Calculated properties

| Formula | Space group | Case | Functional | Remark | Result |
|---|---|---|---|---|---|
| B-substituted Si dangling-bond center (two C and one N back-bond neighbors) near the interface of nitrided SiO2 with the (11-20) face of 4H-SiC | - | 0.7 Å into the 4H-SiC from interface 1 | TASK | one site in one model; one charge is only metastable; the same calculation in HSE06 missed its lab check | defect level (0/-1) above EV of 4H-SiC 3.28 eV; defect level (-1/-2) above EV of 4H-SiC 3.55 eV |
| Re | P63/mmc | Pt migration by the vacancy mechanism, on Re's site, paired with a vacancy of Re | PBEsol on r2SCAN geometries | not checked against measurements | migration barrier in all three dimensions 2.32 eV; peak energy of the highest impurity–vacancy exchange step, measured from the most strongly bound impurity–vacancy pair 2.32 eV; Eb(solute–vacancy), with Eb > 0 for attraction 0.12 eV |
| a shorted capacitor of polar (Pca21) ZrO2 (111) between Ru(0001) electrodes | - | 6 cation planes thick, hcp Ru strained to fit the film, abrupt single-domain model, polarization counted from cubic fluorite, with 1/2 O removed for each outermost cation at its top interface | RPBE on r2SCAN+rVV10 geometries | not checked against measurements; such voltages were far off in lab checks, mostly with the wrong sign | built-in bias from the top-minus-bottom electron barrier difference at zero electric displacement -0.22 V |
| gas-phase reaction SiH3N(CH3)2 + H2O2 → SiH2(N(CH3)2)(OOH) + H2 | - | - | transition-state theory with Eckart tunneling on ωB97M-V//ωB97X-D3(BJ) | this method missed its lab check on rates | log10(k∞/k_coll) at 100 °C -22.9; log10(k∞/k_coll) at 200 °C -19.3; log10(k∞/k_coll) at 300 °C -16.8; log10(k∞/k_coll) at 400 °C -15.1 |
| clean Ge(001)-(2×1) surface | - | neutral S atom on Ge's site, 1.28 nm² cell | r2SCAN+rVV10 | its electronic state is in doubt | average length of the S–host bonds in the fourth atomic layer, in the trough between dimer rows 2.55 Å |
| ZrHfO4 | P-1 | Ti_i, an ordered alloy | r2SCAN with HSE06 band edges | a lower state may be missing; a charge may not be stable; the carriers may be the host's own | lowest thermodynamically stable charge state -2 e |
| gaseous CHBr2 | - | name: dibromomethyl radical | G0W0@ωB97X-D3(BJ)//ωB97X-D3(BJ) | not checked against measurements | electron binding energy of occupied level 1, numbered downward from the highest with degenerate levels taken together 8.5 eV; electron binding energy of occupied level 2, numbered downward from the highest with degenerate levels taken together 10.9 eV; electron binding energy of occupied level 3, numbered downward from the highest with degenerate levels taken together 11.4 eV; electron binding energy of occupied level 4, numbered downward from the highest with degenerate levels taken together 12.4 eV; electron binding energy of occupied level 5, numbered downward from the highest with degenerate levels taken together 13.5 eV; electron binding energy of occupied level 6, numbered downward from the highest with degenerate levels taken together 14.5 eV |
| Nb3B4 | Immm | (011) top surface, current in that plane and perpendicular to [100], single crystal with fully diffuse surfaces | r2SCAN + a Boltzmann size-effect model | not checked against measurements; its bulk resistivity comes from a calculation that missed its lab check | resistivity of a 5 nm wide square wire at 295 K 35.5 μΩ cm; resistivity of a 10 nm wide square wire at 295 K 23.2 μΩ cm; resistivity of a 20 nm wide square wire at 295 K 17.0 μΩ cm |
| Ge at an Hf site in a-Hf41Si11N48 | - | mean over sites | RPBE on r2SCAN geometries | not checked against measurements; a learned potential made the glass; some hops differ from the host atom's; sites were chosen for an easy hop of the host's atom | dopant–vacancy pair binding energy, adjacent Hf vacancy, positive if attractive -0.39 eV; ΔEa vs Hf self-diffusion, vacancy hop (barrier difference − binding) -0.85 eV |
| the reaction Ru(C2H5)Cp(CO)2* → Ru(CH3CH)Cp(CO)2* + H* on Ru(10-15) precovered with 8.9 O per nm² | - | 1.69 nm² cell | RPBE//rev-vdW-DF2 | the layer has a lower arrangement that the search missed; the layer rearranges into a higher form than its reference, and a lower one may exist; the search may have missed a lower arrangement of the layer; any barrier to entering the layer is left out | Ea,app (from the gas-phase reactant) 0.96 eV |
| Si-H bond oxidation by H2SO5 in water (SiGe cluster model SiH2(GeH3)-H) | - | 3 further explicit waters, etchant at 1 mol/L, its parts already together, one-step oxidation | ωB97M-V/SMD//B3LYP-D4 | this method missed its lab check; probably too high, as this functional overestimates saddles with a long O-O bond | electronic energy of the transition state relative to the separated reactants (Si-O forms, H-O forms, Si-H breaks, O-O breaks and 2 H transfers) 113.9 kJ/mol |
| monoclinic HfO2 | P21/c | Nb on Hf's site next to Sc on Hf's site, charge 0, atom: O with 1 Nb at 1.88 Å, 1 Sc at 2.16 Å and 1 Hf at 2.19 Å, 1.9 Å from the defect | DFT (r2SCAN) | - | ground-state partial charge on oxygen from Bader analysis -1.19 e; Δq_Bader(O) relative to the pristine bulk 0.10 e |